Simulation summary

At the r2SCAN+U level, AgNiFeTiO5 in Pmn21 shows an energy of formation of -1.85 eV per atom.

According to r2SCAN+rVV10, Sc2TiSnO6 in Ibca, no. 73 has an energy of formation of -3.05 eV per atom.

According to r2SCAN, Fe8Rh3Pd in P4/mmm, no. 123 has a shear modulus of 77 GPa and a Young's modulus of 204 GPa.

According to r2SCAN+U, Mg4NiO5 in I4/m, no. 87 has a shear modulus of 129.8 GPa and a Young's modulus of 312 GPa.

According to r2SCAN, the Nb3MoMn8Sn4 (211) surface in Pm-3m, no. 221 has a surface energy of 1.50 J/m².

According to r2SCAN+U, Ni2SiO5 in C2/m, no. 12 has a largest atomic moment of 1.70 μB, a magnetisation of 0.06 T and a lead of parallel spins over the best other order of -10 meV per magnetic atom.

At the HSE06 level, LiMn2F9 in P321, no. 150 shows a calculated band gap of 5.14 eV.

At the r2SCAN level, CuBS2 in P-4m2, no. 115 shows a shear modulus of 67.7 GPa and a Young's modulus of 171 GPa.